DFT results

Task: estimate the r2SCAN on HSE06 geometries result for interstitial N in alpha-quartz SiO2 (space group P3221) (charge -2, spin 1/2, about C1 symmetry, nucleus: O with 2 Si at 1.71 to 1.76 Å, part of the defect, 2.14 Å from the atom with the most spin) (remark: this charge is never the stable one).
Answer: ¹⁷O C_Q 4.26 MHz and site spin magnetisation (Voronoi-cell integration) 0.263 electrons